First-principles data

With DFT-r2SCAN, we obtain for ScIrGa2 (Cmcm) a volume of 16.7 Å³ per atom.

With r2SCAN+rVV10, we obtain for triclinic C11H8FeN4O7 (P-1) a volume of 11.2 Å³ per atom.

With DFT-r2SCAN, we obtain for monoclinic FeHf4S8 (C2/m) a volume of 20.3 Å³ per atom.

Calculations on tetragonal Sc2Ni2In (P4/mbm) with DFT-r2SCAN yield a volume of 16.9 Å³ per atom.

With DFT-r2SCAN, we obtain for monoclinic La4PdAl (P21/m) a volume of 29.5 Å³ per atom.

Calculations on orthorhombic LaAg2Zn5 (Immm) with DFT-r2SCAN yield a volume of 18.8 Å³ per atom.

Calculations on hexagonal La2Au3Ga6 (P-62m) with DFT-r2SCAN yield a volume of 21.0 Å³ per atom.

Calculations on monoclinic Ca3Fe2Ge4 (C2/m) with DFT-r2SCAN yield a volume of 20.6 Å³ per atom.